[r2SCAN] I-Cu2WS4, neutral Cu vacancy defect, Cu-rich chemical potentials: formation energy = 1.57 eV
[r2SCAN+rVV10] Pb3TaF11 in Fmmm: mass density = 7.79 g/cm³, E_compound − E_competing phases = 19 meV per atom, cohesive energy = 4.78 eV atom⁻¹
[r2SCAN] Sc3Hf4TaN8 in R-3m: ΔEf = -1.95 eV atom⁻¹
[r2SCAN] CuHgSiPS2 in C2221, (130) surface: surface energy γ = 0.42 J/m²
[r2SCAN] Ta3Ga2N in P4132: average volume per atom = 14.2 Å^3/atom
[r2SCAN+rVV10] KY3O4F2(01-12) slab in P-3m1: surface energy γ = 0.92 J/m²
[r2SCAN] Sr2CrWO6 double perovskite in I4/m: largest local moment = 2.15 Bohr magnetons, μ0M = 0.19 T, absolute DOS spin polarization at EF = 100 %, energy change from FM to the most stable non-FM ordering = 207 meV per magnetic atom
[r2SCAN] Sc2GaAs(111) slab in Cmcm: workfunction = 4.01 eV
[the study of adsorption in HSE06+D4 (starting from r2SCAN's structures)] SrBe4O5(001) slab in C2: adsorption energy of fluorine from HSE06 with the D4 dispersion correction = 1.86 eV
[r2SCAN+rVV10] Tl3ZnCl5(110) slab in I4/mcm: surface energy γ = 0.29 J/m²
[r2SCAN] Mn5Si3-type Y5Si3(0001) slab (remark: on (0001), with the saddle 0.15 eV below the gas): H2 dissociation barrier starting from the gas-phase molecule at the r2SCAN level = 0 eV
[r2SCAN+rVV10] Mg4Sn11Te16 in P4/mmm: magnetic moment per atom = 0.00 μB per atom
[r2SCAN] Sr4ON(001) slab in P2/m: workfunction = 3.59 eV
[r2SCAN] Ni5Al6 in Cmcm: ΔEf = -0.66 eV atom⁻¹
[the study of adsorption in HSE06+D4 (starting from r2SCAN's structures)] Ca3Lu2O6 in P-3m1, (0001) surface: adsorption energy of fluorine from HSE06 with the D4 dispersion correction = 2.23 eV
[r2SCAN] ScAl2Ge in I4/mmm: mass density = 4.11 g/cm³, E_compound − E_competing phases = 44 meV per atom, cohesive energy = 4.21 eV atom⁻¹, density of states at the Fermi level = 0.26 per eV per atom
[r2SCAN] Cu2CdSiTe4 in Pmn21: calculated Eg = 0.81 eV
[r2SCAN+rVV10] La4Ir9B2 in P-3m1: modulus of elasticity in shear = 80 GPa, Young's modulus of elasticity = 211 GPa
[r2SCAN] Pb2SiO5 in C2/c: average volume per atom = 14.0 Å^3/atom
[BEEF-vdW] Mn2GaB2 in R-3m: mass density = 6.47 g/cm³, E_compound − E_competing phases = 117 meV per atom, density of states at the Fermi level = 0.32 per eV per atom
[r2SCAN] YPd4Cu6Au2(001) slab in Immm: surface energy γ = 1.40 J/m²
[r2SCAN] Cu11ZnGa4 in Pmm2: modulus of elasticity in shear = 52 GPa, Young's modulus of elasticity = 139 GPa
[r2SCAN] V5Ni2Ge in Pmm2: magnetic moment per atom = 0.00 μB per atom
[r2SCAN] La7In3O2 in Cmmm: K0 = 59 GPa